Pt (111) coating on antifluorite-structured Li2O (111) by r²SCAN+rVV10 -> film–substrate separation 2.44 Å
AgMg(110) on LaScO3(100) (orthorhombic perovskite structure) by r²SCAN+rVV10 -> film–substrate separation 1.94 Å
W(110) on Nb2O5(111) (B-type pentoxide structure) by r²SCAN+rVV10 -> film–substrate separation 1.40 Å
Pt3Sn (111) coating on rock salt-structured TiN (110) by r²SCAN+rVV10 -> film–substrate separation 2.24 Å